Computed values

r²SCAN+rVV10//rev-vdW-DF2 gives the reaction Ti(CH3)(Cp)* → Ti(CH3)* + (Cp)* on Si-terminated C54-TiSi2(111) (remark: this method puts whole depositions too far uphill; the surface itself rearranges) a reaction energy (each species adsorbed separately) of 0.71 eV.
r²SCAN+rVV10//rev-vdW-DF2 gives the reaction MoCl4(g) + 2 H2O(g) → Mo(s) + O2(g) + 4 HCl(g) (remark: this method missed its lab check, putting depositions too far uphill) an electronic reaction energy of 5.80 eV, a reaction free energy with each gas at 1 bar (200 °C) of 4.36 eV, a reaction free energy with each gas at 1 bar (300 °C) of 4.13 eV and a reaction free energy with each gas at 1 bar (400 °C) of 3.90 eV.
r²SCAN on r²SCAN+rVV10 geometries gives reacted AlCl3 (split into AlCl2 (on Al and N) and Cl (on Al)) on clean AlN(10-10) (coverage 1.08 per nm²) (remark: other products may be lower) a shift of the vacuum level by the adsorbate (relative to the adsorbate-free surface) of 0.44 eV.
DD-r²SCAN predicts that Br substituting for O (Br_O) in m-HfO2 (on the O site with 3 Hf neighbours at a mean 2.08 Å, net spin 0 μB at charge +1 and 1 μB at charge 0) (remark: from an extrapolated curve; such values missed their lab check) has a relaxation energy (charge 0, from the geometry of charge +1) of 0.78 eV and a Huang Rhys factor (charge 0, from the geometry of charge +1) of 20.